Simulation summary

InGaZnO4 (P2/m), Al on Zn's site next to a vacancy of O, with its cations ordered, on the O site with 3 In + 1 Zn neighbours at a mean 2.12 Å, net spin 1 μB at charge +2 and 0 μB at charge +1, in a metastable form at charge +1 by r2SCAN (remark: one charge is never the lowest (negative U); the pair isn't bound at some charges; such values missed their lab check) => emission linewidth at 0 K for hole capture by the +1 charge state 0.41 eV
otherwise H-terminated Si(110), band of the Si-H stretch of SiH bonded to Si (one mode per cell) at the reacting site after the step SiH3* → SiH* + H2(g) (at two bonded surface atoms (Si-SiH3 and Si-H)), slab model with a cell area of 1.3 nm² by rev-vdW-DF2 (remark: not checked against measurements; the product may have lower forms) => absolute IR intensity A per cell (E-field perpendicular to the surface) 6.0 km/mol
amorphous SiO<sub>2</sub> with 4.1×10¹⁴ OH/cm², reaction O-H* + Ru(PhEt)(Et-chd) → O-Ru(PhEt)(Et-chd·H)* (Ru(PhEt)(Et-chd) = (1-ethyl-1,4-cyclohexadiene)(ethylbenzene)ruthenium) at a full inhibitor layer of trimethoxy(propyl)silane (bound by Si(nPr)(OMe)3 + H* → SiC5H13O2* + CH4O; 2.8 per nm²), 1.45 nm² periodic slab model by rev-vdW-DF2//r2SCAN+rVV10 (remark: not checked against measurements; a structure isn't fully relaxed; crowded by its periodic images; from a constrained structure, not a true saddle; one patch of a glass that a learned potential made; the slab has a lower form) => transition-state energy relative to the adsorbed state 6.43 eV
one molecule of Cl<sub>2</sub> on freestanding holey graphene with one carbon hexagon removed and the 6 C atoms bordering the hole exchanged for N by transition-state theory on RPBE-D3(0) on r2SCAN+rVV10 geometries (remark: not checked against measurements; rough, by a factor of ten or more; no tunnelling) => base-10 logarithm of the membrane-crossing rate per opening in s⁻¹ from the gas phase at 1 bar and 25 °C -14.1, base-10 logarithm of the membrane-crossing rate per opening in s⁻¹ from the gas phase at 1 bar and 400 °C -3.6
F_O in amorphous In-Ga-Zn-O (In:Ga:Zn = 1:4:1), O site, d(Ga–O) = 1.83, 1.92, 2.15 Å in the defect-free cell, E<sub>F</sub> = E<sub>CBM</sub>, chemical potentials from ½F<sub>2</sub> and ½O<sub>2</sub> by DD-PBE0 (remark: a learned potential made the glass; not checked against measurements; one site in one model) => E<sub>form</sub>, charge state +1 0.34 eV, E<sub>form</sub>, charge state -1 0.21 eV
FSG dielectric (SiOF) with [F] = 7 at.% (Si<sub>36</sub>F<sub>8</sub>O<sub>68</sub>), reaction Si-O + NH3 → Si-NH2 + H-O of one molecule with one Si-O bond, single site selected for low E<sub>TS</sub>, d(Si–O) = 1.61 Å, θ(Si–O–Si) = 135°, attacked Si bonded to 1 F + 3 O, leaving O to 2 Si by transition-state theory on r2SCAN+rVV10 (remark: not checked against measurements; the glass is a bond-switching model; other bonds change too; may be several orders of magnitude too high; no tunnelling or back reaction) => decadic logarithm of the rate in s⁻¹, normalised per bond, with the dissolved molecules in equilibrium with 1 bar of gas at 25 °C -6.7
AlCl3F adsorbed on the (110) facet of Al3Ti with Al as the terminating layer by rev-vdW-DF2 (remark: some starts fell apart, so it may be short-lived) => Bader charge on the adsorbate (net) -2.04 e, adsorption-induced work function shift Δφ for a surface area of 1.4 nm² per adsorbate 0.47 eV, upper end of the adsorbate's harmonic vibrational spectrum 418 cm^-1
amorphous In-Ga-Zn-O (In:Ga:Zn = 3:1:2), O atom (bonded to 3 In at 2.12 to 2.23 Å), sample 7, generated by quenching, no defect introduced by LAK on r2SCAN geometries (remark: such values missed their lab check; a learned potential made the glass) => ¹⁷O NMR quadrupolar coupling parameter C_Q 2.04 MHz
zinc blende indium arsenide (F-43m, #216), O<sub>As</sub>, charge state +1, free-carrier scattering neglected, defect concentration 1 × 10²⁰ cm⁻³ by r2SCAN + T-matrix and Boltzmann transport (remark: this method missed its lab check on dopants that give free carriers; the defect's scattering is probably a little low; the host's gap nearly or wholly closes in this functional; rough, as an atom is too loosely held to be harmonic) => phonon thermal conductivity at 300 K with mean free paths limited to 20 nm by boundary scattering 2.55 W/(m K), phonon thermal conductivity at 300 K with mean free paths limited to 100 nm by boundary scattering 4.45 W/(m K), phonon thermal conductivity at 300 K with mean free paths limited to 1000 nm by boundary scattering 6.07 W/(m K)
wz-ZnO with a cation-site Mg concentration of 66.7%, zero stress, one Mg<sub>32</sub>Zn<sub>16</sub>O<sub>48</sub> SQS supercell, coherent switching path through the planar layered-hexagonal structure by r2SCAN+rVV10 => transition-state cell volume normalised by the number of cation sites 22.86 Å3, transition-state c/a ratio 1.400, theoretical band-gap energy (at the transition state) 3.0 eV
one Ag atom on free-standing graphene with a divacancy whose 4 rim atoms are replaced by N, at the transition state for passing through by r2SCAN+rVV10 => normal distance to the central plane of the 2D layer 0.92 Å, Bader partial charge of silver 0.76 e, Hirshfeld magnetic moment of Ag 0.20 μB, net spin magnetization 1 μB, minimum Ag–N separation 2.12 Å, energy cost of deforming the sheet 0.55 eV
gaseous TiCl3(NEt2), name: trichloro(diethylamido)titanium by ωB97M-V//ωB97X-D3(BJ) => ΔE for anion relaxation from the neutral equilibrium structure -0.55 eV
extra Al atom in borophosphosilicate glass with 3 B and 2 P per 14 Si, charge state 0, averaged over cells by HSE06 on r2SCAN geometries (remark: not checked against measurements; the glass is a bond-switching model; charge or spin leaves the guest in some cells; a saddle is unconfirmed; a lower path may be missing) => migration energy barrier to a distance of 10 Å, referenced to the lowest site 5.15 eV
amorphous Al<sub>2</sub>O<sub>3</sub> with 7.2×10¹⁴ OH/cm², reaction O-H* + HfCl4 → O-HfCl3* + HCl at a full inhibitor layer of ethanol (bound by EtOH + OH* → C2H5O* + H2O; 5.4 per nm²), less one molecule per cell,, 1.11 nm² periodic slab model by rev-vdW-DF2//r2SCAN+rVV10 (remark: not checked against measurements; one patch of a glass that a learned potential made; the slab has a lower form) => transition-state energy relative to the separated reactants -0.29 eV, transition-state energy relative to the adsorbed state 0.98 eV, increase in TS energy caused by the inhibitor, relative to the uninhibited surface, each at its best site 1.04 eV, energy change of reaction from isolated reactants to adsorbed products -0.37 eV, ΔE<sub>rxn</sub> (separated reactants → separated products) -0.59 eV
bare Mo(110) slab, C atom (bonded to H and 2 C, and to 2 Mo of the surface) of intact adsorbed hexafluoroacetylacetone (enol), 0.89 nm⁻² coverage by PBEsol ΔSCF on r2SCAN+rVV10 geometries (remark: its lab check passed, but had no case like this) => BE(C 1s) relative to the Fermi edge with single-line experimental calibration 284.64 eV
gaseous Sb4, name: tetraantimony by ωB97M-V//ωB97X-D3(BJ) => contribution of antimony 5p atomic orbitals to the molecular orbital that loses an electron on vertical ionization 98 %, root-mean-square radius of the orbital emptied on vertical ionisation 2.3 Å
amorphous gallium-zinc oxide (2:1 Ga:Zn), O vacancy holding one H (charge 0; as H on metal; the missing O was bonded to 2 Ga and 1 Zn; nearest metals Ga at 1.9 Å, Ga at 2.0 Å, Zn at 2.1 Å, Ga at 2.6 Å and Zn at 3.1 Å) by r2SCAN (remark: not checked against measurements; a learned potential made the glass; this form is never the stable one in HSE06) => overall ESR hyperfine broadening from In, Ga and H nuclei (standard deviation σ) 86.3 mT, standard deviation σ of the entire In, Ga and H hyperfine pattern in ESR after removing the nucleus with the largest contribution 5.9 mT, spin participation number divided by the number of atoms in the cell (N ≈ 170) 0.036
amorphous Si<sub>3</sub>N<sub>4</sub> film surface with NH<sub>2</sub> and NH site densities of 4.3 and 4.3 nm⁻², respectively, reaction NH2* + toluidine → C7H8N* + NH3 (toluidine = p-toluidine), cell footprint 1.16 nm², gas pressure set to 10 Pa by transition-state theory on rev-vdW-DF2//r2SCAN+rVV10 (remark: this method missed its lab check on sticking probabilities; crowded by its periodic images; its edge-sharing tetrahedra may be unusually reactive; one patch of a glass that a learned potential made; the slab has a lower form; with estimated vibrations) => lg(r<sub>net</sub> / s⁻¹) per site, competing pathways excluded, T = 150 °C -13.1, lg(r<sub>net</sub> / s⁻¹) per site, competing pathways excluded, T = 250 °C -11.0, lg(r<sub>net</sub> / s⁻¹) per site, competing pathways excluded, T = 350 °C -9.5, lg(r<sub>net</sub> / s⁻¹) per site, competing pathways excluded, T = 450 °C -8.4
wz-AlN:Ca,Zr with 16.7% Ca and 16.7% Zr as percentages of all cation sites, (0001)-oriented film at 0% biaxial strain, single Al<sub>32</sub>Ca<sub>8</sub>Zr<sub>8</sub>N<sub>48</sub> special quasirandom structure by LDA (remark: the same calculation in r2SCAN+rVV10 missed its lab check) => basal-plane high-frequency permittivity ε<sub>∞</sub>,11, 3 ∥ c 5.56, ion-clamped dielectric constant parallel to c 5.75
wz-Al<sub>0.67</sub>Sc<sub>0.33</sub>N with a cation-site B concentration of 16.7%, (0001)-oriented film at +1% biaxial strain, single Al<sub>24</sub>Sc<sub>16</sub>B<sub>8</sub>N<sub>48</sub> special quasirandom structure by r2SCAN+rVV10 (remark: this method missed its lab check) => basal-plane high-frequency permittivity ε<sub>∞</sub>,11, 3 ∥ c 5.29, ion-clamped dielectric constant parallel to c 5.41
amorphous In-Ga-Zn oxide (In:Ga:Zn = 1:2:1), Ga atom (neighbours O at 1.84, 1.91 and 1.96 Å; nearest metal Zn at 2.84 Å; 1.71 Å from the defect) with the most spin in its sphere at an O vacancy (charge +1; the missing O was bonded to 1 In and 2 Ga; nearest metals Ga at 1.7 Å, In at 2.7 Å, Ga at 2.9 Å, Ga at 3.0 Å and Zn at 3.1 Å) by LAK on r2SCAN geometries (remark: a learned potential made the glass; this form is never the stable one in HSE06) => local s spin magnetization inside the PAW sphere 0.186 electrons, n<sub>p</sub>↑ − n<sub>p</sub>↓ within the atomic PAW sphere 0.129 electrons, l = 2 spin population in the atom's PAW augmentation sphere -0.004 electrons
isolated O<sub>2</sub> molecule on a freestanding monolayer of hexagonal BN with a four-atom nanopore (one nitrogen atom and its three neighbors missing) whose 6 rim atoms are replaced by oxygen, at the physisorption minimum by r2SCAN+rVV10 => O-O bond length in the molecule 1.223 Å, largest sheet-atom displacement 0.05 Å, total magnetic moment μ<sub>tot</sub> (spin contribution) 2 μB
isolated As⁰–Tl⁰ atom pair, lowest-energy electronic solution found, head-on encounter, energy as E<sub>CM</sub> by scalar-relativistic CCSD(T) (remark: not checked against measurements; lacks spin-orbit coupling, which matters here) => distance of closest approach r<sub>0</sub> at E = 1 eV 2.029 Å, distance of closest approach r<sub>0</sub> at E = 3 eV 1.891 Å, distance of closest approach r<sub>0</sub> at E = 10 eV 1.673 Å, distance of closest approach r<sub>0</sub> at E = 30 eV 1.440 Å, distance of closest approach r<sub>0</sub> at E = 100 eV 1.172 Å
CF<sub>3</sub>C(O)O* → CF<sub>3</sub>CO* + O* on Rh(211) by RPBE//rev-vdW-DF2 (remark: not checked against measurements) => reaction energy E<sub>rxn</sub>, non-interacting separate adsorbates 0.68 eV